Q: What does PBEsol on HSE06 geometries give for a magnesium atom occupying a gallium lattice site paired with a zinc atom occupying a gallium lattice site (Mg_Ga–Zn_Ga) in monoclinic gallium sesquioxide (charge 0, spin 1, on the Ga site with 4 O at a mean 1.84 Å and the Ga site with 6 O at a mean 2.00 Å, about C1 symmetry, nucleus: Ga with 4 O at 1.81 to 1.89 Å, 1.89 Å from the atom with the most spin) (remark: the ground state is unsure)?
A: The quadrupole coupling eQVzz/h of ⁶⁹Ga is 21.5 MHz and the net spin on the atom (in its Voronoi cell) is -0.004 electrons.

Q: What does PBEsol on HSE06 geometries give for a manganese atom occupying a gallium lattice site paired with a vacancy on the nitrogen sublattice (Mn_Ga–V_N) in gallium mononitride (charge +1, spin 2, about Cs symmetry, nucleus: Ga with 4 N at 1.93 to 1.98 Å, 3.12 Å from the atom with the most spin, mean of 2 alike)?
A: The quadrupole coupling eQVzz/h of ⁶⁹Ga is 12.5 MHz and the net spin on the atom (in its Voronoi cell) is 0.004 electrons.